Q: What does DFT (PBE) give for the (111) surface of Cu2O (Pn-3m) (9.9 Å film)?
A: The surface energy γ is 0.74 J/m².

Task: estimate the PBE+D3(BJ) result for a two-dimensional crystal of MoTaSe$_{4}$ (Cm, monoclinic) (1 ML).
Answer: mean nearest-neighbour distance 2.558 angstrom, geometric thickness (center to center of the outermost atoms) 3.364 angstrom, unit-cell parameter a 3.366 angstrom and lattice constant b 5.843 angstrom

Q: What does MACE-MPA-0 (machine-learned potential) give for ordered Sb$_{2}$Se$_{0.5}$Te$_{2.5}$ (Cm, monoclinic) (remark: without LO-TO splitting)?
A: The top zone-centre optical mode is 174 cm-1.

Q: What does DFT (PBEsol) give for the C$_{N}$ defect in dicalcium nitride (R$\bar{3}$m, rhombohedral) (25% C substitution) (remark: doubtful)?
A: The c-axis length is 19.22 angstrom.

Q: What does DFT (PBEsol) give for niobium digermanide (P3$_{2}$12, trigonal)?
A: The unit-cell parameter a is 4.940 angstrom and the c-axis length is 6.751 angstrom.

In the lab, Cu (fcc, Fm-3m) shows a vacancy formation energy of 1.28 eV.
Task: estimate the DFT (PBEsol) result for the neutral V$_{Cu}$ defect in copper (I4/mmm, tetragonal) (-0.8% biaxial (001) strain, 27-atom supercell, elemental reference states) (remark: doubtful: it includes the strain energy of another functional's geometry).
Answer: E$_{f}$ 1.84 eV

Experimentally, MnSeO4 (Cmcm) has an ordered moment of 4.76 μB (α, NiSO4 type, for Mn, 5 K, neutron diffraction).
Task: estimate the LDA+U result for MnSeO4 (Cmcm).
Answer: largest local magnetic moment (spin contribution) 4.510 μB

Q: What does hybrid DFT (HSE06) give for the neutral F$_{i}$ defect in ordered Na$_{0.5}$Li$_{0.5}$AlSe$_{2}$ (C222$_{1}$, orthorhombic) (32-atom simulation cell)?
A: The computed width of the largest electronic gap close to E$_{F}$ is 2.917 eV, the computed HOMO-LUMO gap is 0.498 eV, the total spin moment m$_{s}$ of the cell is 1 μB and the largest local magnetic moment (spin contribution) is 0.372 μB.

When GaSe (phase not stated) is measured, the density is 5.03 g/cm³ (298 K).
Q: What does DFT (PBE) give for gallium selenide (P6$_{3}$/mmc, hexagonal)?
A: The unit-cell parameter a is 3.832 angstrom, the c-axis length is 6.765 angstrom, the crystallographic density D$_{x}$ is 5.740 g/cm3, the mean nearest-neighbour distance is 2.785 angstrom and the smallest interatomic separation is 2.785 angstrom.

Task: estimate the DFT (PBEsol) result for a neutral B interstitial in Ti3CN2 (P-3m1) (24-atom cell, from the pure elements).
Answer: E$_{f}$ 2.85 eV

Q: What does hybrid DFT (HSE06) give for γ-lithium beryllium silicate?
A: The computed width of the largest electronic gap close to E$_{F}$ is 7.640 eV and the computed HOMO-LUMO gap is 7.640 eV.

Q: What does DFT (PBE) give for the (100) surface of RbLiS (P4/nmm) (10.9 Å film)?
A: The electron affinity (EA) is 1.15 eV.